Simulation summary

the elementary step Rh(CH2CHCH2)(CO)2* + H* ⟶ Rh(CO)2* + CH3CHCH2* on H-precovered Rh(111) at 9.9 H per nm² (1.01 nm² surface supercell) was studied in RPBE//rev-vdW-DF2 (remark: the saddle has no imaginary mode on a rigid slab; the barrier may be too low, as DFT didn't follow the whole path; DFT didn't follow the whole path; the saddle is mainly another motion than the bond's breaking), where its activation barrier from reactants adsorbed at infinite separation equals 1.48 eV.
the reaction Ir(EtCp)(chd)* + O* → Ir(chd)* + cyclo[C(CH2CH3)(O)CHCHCHCH]* on Ir(211) precovered with 7.7 O per nm² (1.82 nm² cell, chd: 1,3-cyclohexadiene) was studied in r2SCAN+rVV10//rev-vdW-DF2 (remark: the same calculation in rev-vdW-DF2 missed its lab check on clean surfaces' barriers; an adsorbate's ring lies on the surface, and has nearly left its metal; the path may rise further; only an estimate, as no saddle converged), where its activation barrier from reactants adsorbed at infinite separation equals 3.35 eV.